At the RPBE//r2SCAN+rVV10 level, initially bare rutile TiO2(110), after replacing 2.6 O per nm² by S (1.15 nm² cell) (remark: sensitive to the slab's thickness) shows a modification-induced vacuum level shift, measured against the potential deep inside the slab of 0.30 eV.
At the RPBE//r2SCAN+rVV10 level, diamond(100)-(2×1), with one H on each dimer atom, after adsorbing 3.0 HF per nm² (1.01 nm² cell) (remark: a rebuilt layer, which a real surface needn't reach; r2SCAN+rVV10 missed its lab check on level shifts) shows a modification-induced vacuum level shift, measured against the potential deep inside the slab of 0.75 eV.
At the r2SCAN+rVV10 level, the (10-10) surface of GaN, capped with one OH per top-layer Ga and one H per top-layer N, in which 4.1 OH per nm² have been replaced by F (surface area of 0.99 nm² per cell) shows a modification-induced vacuum level shift, measured against the potential deep inside the slab of 1.02 eV.
At the RPBE//r2SCAN+rVV10 level, the (000-1) face of 4H-SiC with one H on each top C atom, after adsorbing 2.0 HCl units per nm² (surface area of 0.98 nm² per cell) (remark: a rebuilt layer, which a real surface needn't reach; on the hexagonally stacked one of this polytype's two terraces; r2SCAN+rVV10 missed its lab check on level shifts) shows a modification-induced vacuum level shift, measured against the potential deep inside the slab of 1.29 eV.
At the rev-vdW-DF2//r2SCAN+rVV10 level, initially bare bixbyite In2O3(111), after adsorbing 6.8 H per nm² (1.78 nm² cell) (remark: a rebuilt layer, which a real surface needn't reach; electrons probably enter the slab's conduction band, so it's sensitive to the cell and method) shows a modification-induced vacuum level shift, measured against the potential deep inside the slab of -1.21 eV.
According to HSE06//r2SCAN+rVV10, HBr/hexagonal La<sub>2</sub>O<sub>3</sub>(0001) at 0.8 HBr nm⁻², from the clean surface (surface area of 1.20 nm² per cell) has a modification-induced vacuum level shift, measured against the potential deep inside the slab of 0.42 eV.
At the HSE06//r2SCAN+rVV10 level, the previously adsorbate-free (110) face of GaAs loaded with 2.2 HCl per square nanometer (surface area of 1.35 nm² per cell) (remark: r2SCAN+rVV10 missed its lab check on level shifts) shows a modification-induced vacuum level shift, measured against the potential deep inside the slab of 0.67 eV.
According to RPBE//r2SCAN+rVV10, initially bare Si(100), with buckled dimers (p(2×2)), after adsorbing 3.4 I per nm² (1.18 nm² cell) (remark: r2SCAN+rVV10 missed its lab check on level shifts) has a modification-induced vacuum level shift, measured against the potential deep inside the slab of 0.14 eV.
According to rev-vdW-DF2//r2SCAN+rVV10, Ge(100)-(2×1) whose dimer atoms each bear one H, after 18.8 O per nm² have adsorbed (surface area of 1.28 nm² per cell) (remark: a rebuilt layer, which a real surface needn't reach; r2SCAN+rVV10 missed its lab check on level shifts) has a modification-induced vacuum level shift, measured against the potential deep inside the slab of 1.64 eV.
According to HSE06//r2SCAN+rVV10, α-quartz SiO2(10-10) with 7.6 vicinal silanols per nm², after replacing 5.3 OH per nm² by F (surface area of 1.31 nm² per cell) has a modification-induced vacuum level shift, measured against the potential deep inside the slab of 0.47 eV.
At the HSE06//r2SCAN+rVV10 level, initially bare tetragonal SrTiO3(001), TiO2-ended, after adsorbing 9.9 HF per nm² (1.21 nm² cell) (remark: a rebuilt layer, which a real surface needn't reach) shows a modification-induced vacuum level shift, measured against the potential deep inside the slab of 1.03 eV.
At the HSE06//r2SCAN+rVV10 level, β-Si3N4(10-10) with 4.5 NH2 and 4.5 NH per nm², after adsorbing 1.5 HF per nm² (1.32 nm² cell) shows a modification-induced vacuum level shift, measured against the potential deep inside the slab of 0.22 eV.